aqueous [Te(C6H5O7)(OH)4]⁻, octahedral, singlet, ligand bound by 1 alcohol O and 1 carboxyl O, protonated at carboxyl O; ligand, in any protonation state: citrate; ωB97M-V/SMD//B3LYP-D4 with no outer waters; Wiberg bond order from Te to the ligand's alcohol O 0.58; Wiberg bond order from Te to the ligand's carboxyl O 0.46; lowest Wiberg bond order from Te to hydroxide 0.61; highest Wiberg bond order from Te to hydroxide 0.68